DFT results

Ru(0001), with a full layer of H in fcc hollows versus methylated amorphous SiO2 (a model of SiOCH), with 2.8 Si-CH3 and 1.4 OH per nm², initial uptake of bis(ethylcyclopentadienyl)ruthenium with no inhibitor, precursor at 10 Pa | transition-state theory on optB88-vdW//r²SCAN+rVV10 (no better than guessing on published processes) (remark: r2SCAN+rVV10 missed its lab check on sticking probabilities; first steps on ideal surfaces, not a film's selectivity; one patch of a glass that a learned potential made; the limits are for a further step that takes 1 s or no time; the slab may have a lower form; this approach missed its lab check on selectivity; uptake on H-covered Ru may be too high; uptake on SiOCH may be too high) | lower limit of log10 of the uptake rate on H-covered Ru over that on SiOCH (150 °C): 0.9 | upper limit of log10 of the uptake rate on H-covered Ru over that on SiOCH (150 °C): 4.6